We ran r²SCAN+rVV10 on trigonal HgReCl₆(0001) surface (#151) and found that its surface energy per unit area is 0.10 J/m^2.